Computed values

With AK13, we obtain for rhombohedral PbIn2CaI6 (R3) a mean electronic dielectric constant ε∞ of 4.107 and a n∞ (orientational average) of 2.027. Calculations on monoclinic ZnCdMg2S4 (Cm) with DFT-r2SCAN yield a mean electronic dielectric constant ε∞ of 4.520 and a n∞ (orientational average) of 2.126. Calculations on cubic ZrCdF6 (Fm-3m) with DFT-r2SCAN yield a mean electronic dielectric constant ε∞ of 2.035, a n∞ (orientational average) of 1.427 and an optical anisotropy Δn (ne − no) of 0.000. With AM05, we obtain for hexagonal CuCNS (P6_3mc) (+5.4% shear deformation between [0001] and [1-100]) a mean electronic dielectric constant ε∞ of 4.785 and a n∞ (orientational average) of 2.188. With DFT-PBEsol, we obtain for orthorhombic NaCsC2 (Pmmn) a mean electronic dielectric constant ε∞ of 3.158 and a n∞ (orientational average) of 1.777. With r²SCAN+D3(BJ), we obtain for tetragonal Ca4AsS2Cl (I4/mmm) a mean electronic dielectric constant ε∞ of 5.233 and a n∞ (orientational average) of 2.288. Calculations on trigonal Cd2BeSe3 (P3m1) with DFT-PBEsol (remark: doubtful) yield a mean electronic dielectric constant ε∞ of 7.348 and a n∞ (orientational average) of 2.711. Calculations on Na2SeS (P63mc) with DFT-PBEsol (remark: doubtful) yield a mean electronic dielectric constant ε∞ of 5.299 and a n∞ (orientational average) of 2.302. Calculations on monoclinic La4SeS3Po2 (Cm) with DFT-PBEsol yield a mean electronic dielectric constant ε∞ of 8.454 and a n∞ (orientational average) of 2.908. With DFT-r2SCAN, we obtain for triclinic WMo3O12 (P1) a mean electronic dielectric constant ε∞ of 5.421 and a n∞ (orientational average) of 2.328. Calculations on rhombohedral Zn2CdCaTe4 (R3m) with DFT-r2SCAN (remark: doubtful) yield a mean electronic dielectric constant ε∞ of 6.744 and a n∞ (orientational average) of 2.597. With r²SCAN+D3(BJ)-ATM, we obtain for trigonal Al2CaGe2O8 (P-3) a mean electronic dielectric constant ε∞ of 2.705, a n∞ (orientational average) of 1.645 and an optical anisotropy Δn (ne − no) of -0.001. As measured, Al2CaGe2O8 (phase not stated) has a refractive index of 1.641 (at 589 nm, least principal value).